Ba3SnO [Imma], neutral Ba vacancy (12-fold site), 30-atom cell, from the pure elements by HSE (remark: doubtful: it includes the strain energy of another functional's geometry) => E_form 2.0 eV
tetragonal BaSrLa₂Ti₄O₁₂ [I4/mmm] by r²SCAN => cell volume per atom 12 Å³ per atom
rhombohedral Sr₄IrO₆ [R-3c], selenium dopant on an oxygen site, 1 in 24 by PBE0 (remark: doubtful) => computed largest energy gap near the Fermi level 2.110 eV
AgRhF4 [P21/c], neutral Ag-on-Rh antisite, 24-atom cell by r²SCAN => mean outward displacement of first-shell atoms from the defect site 0.266 Å, maximum atomic displacement in the host lattice 0.473 Å
orthorhombic Si₅C [Cmc2₁], neutral fluorine interstitial, 60-atom cell, C-rich by LDA (remark: doubtful: it includes the strain energy of another functional's geometry) => E_form -3.5 eV
K2VBr6 [C2/m], (110) surface, 11.7 Å film by HSE => EA 5.2 eV
Ba3Zr2TaO9 [P-3m1] by rev-vdW-DF2 => electronic DOS in a window of about ±0.4 eV centered on the Fermi energy 0.187 states/eV per atom
orthorhombic FeNi₂ (001) surface [Cmcm], 8.7 Å film by HSE (remark: doubtful: the cells may be in different spin or electronic states, so their differences needn't come from the stated change) => magnetic moment per atom 1.6 μ_B/atom
Pd8Au2Te [C2/m], (110) surface, 3.9 Å film by optB88-vdW => electronic DOS in a window of about ±0.2 eV centered on the Fermi energy 1.230 states/eV per atom
monoclinic ZrO₂ [C2/m] by HISS => computed largest energy gap near the Fermi level 6.598 eV, computed energy gap between occupied and unoccupied states 6.598 eV; vs measured: ZrO2 (phase not stated): band gap 5.8 eV (gate oxide)
tetragonal V₄CrFe₃ [P4/mmm], neutral vacancy on the chromium sublattice, 32-atom cell by vdW-DF2 => electronic DOS in a window of about ±0.4 eV centered on the Fermi energy 1.274 states/eV per atom, spin polarization P close to the Fermi level 32.18 %, largest local spin magnetic moment μ_spin 1.240 μB
monoclinic Na₂LaYTe₃S [Pm] by B1WC => computed band gap 2.0 eV
orthorhombic Ti₅Cr (100) surface [Cmmm], 8.9 Å film by r²SCAN => average nearest-neighbour interatomic distance 2.563 Å, z_max − z_min of the slab's atomic positions 6.980 Å, minimum atomic pair distance r_min 2.369 Å
tetragonal Ti₂Au₃ [P4/nmm] by GGA-PBEsol => C13 132.5 GPa, C33 273.0 GPa, C44 87.47 GPa, largest local spin magnetic moment μ_spin 0.235 μB, isotropic Poisson ratio (VRH) 0.347
Hf3Zn2 [P4/mmm], (101) surface, 9.5 Å film by GGA-PBEsol => surface energy σ 2.1 J/m^2
monoclinic TiPt₂Zn₂ (110) surface [C2/m], 9.8 Å film by r²SCAN => electronic DOS in a window of about ±0.2 eV centered on the Fermi energy 0.642 states/eV per atom
rhombohedral TaNb₂C₂ [R-3m] by HISS => electronic DOS in a window of about ±0.4 eV centered on the Fermi energy 0.285 states/eV per atom
tetragonal Sc₂Pt₄AlSi₃ [P-4m2], antimony dopant on a silicon site (8-fold site), 1 in 12 by HSE => ΔE_sub 0.8 eV
orthorhombic Ca₄AuSnN₂ (110) surface [Amm2], 4.3 Å film by LDA => surface energy σ 1.2 J/m^2
chalcopyrite CuBSe₂, gallium dopant on a boron site, 1 in 8 by TASK => computed largest energy gap near the Fermi level 2.212 eV, computed energy gap between occupied and unoccupied states 2.212 eV
orthorhombic SrCrMn₂F₈ (100) surface [Cmmm], 10.5 Å film by LDA (remark: not the ground state) => largest local spin magnetic moment μ_spin 4.646 μB
orthorhombic Hf₂TaNbGe₂ [Immm] by v2-sregTM => electronic DOS in a window of about ±0.2 eV centered on the Fermi energy 0.456 states/eV per atom
triclinic TlHgInBr₅Cl [P1] by SevenNet-l3i5 (machine-learned potential) => shear modulus (VRH average) 3.97 GPa, Hill-averaged Young's modulus 10.49 GPa, highest zone-center phonon frequency of the computed cell 249.5 cm^-1, isotropic Poisson ratio (VRH) 0.320, polycrystalline longitudinal sound velocity 1.770 km/s, shear sound speed (polycrystalline) 0.911 km/s
TaW2SnS8 [Cm], sheet, 2 layers by LDA => electronic DOS in a window of about ±0.2 eV centered on the Fermi energy 0.337 states/eV per atom